DFT results

compound	case	functional	remark	intensity-weighted ⟨ν̃_harm⟩ [cm^-1]	Morse-corrected vibrational frequency [cm^-1]	harmonic wavenumber ν̃ of the deuterated analogue (D instead of H) [cm^-1]
a-SiO2 terminated by OH at an areal density of 4.1 nm⁻²	band of the symmetric C-H stretch of CH3 bonded to Si (2 modes per cell) at the reacting site before the step O-H* + O-SiMe2(NMe2)* → (O)2SiMe2* + HNMe2 (earlier: SiMe2(NMe2)2 binds at O-H and loses NMe2 as HNMe2), simulation cell of 1.5 nm²	r2SCAN+rVV10	such values missed their lab check in r2SCAN+rVV10; one small patch, and a learned potential made the glass	3014	2882	2166
Si(100)-(2×1), with one OH and one H on each dimer, and every OH on the same side of the row	band of the symmetric C-H stretch of CH3 bonded to N (3 modes per cell) at the reacting site after the step O-H* + Hf(NEtMe)4 → O-Hf(NEtMe)3* + HNEtMe, 1.2 nm² cell	r2SCAN+rVV10	the product may have lower forms	2941	2807	2110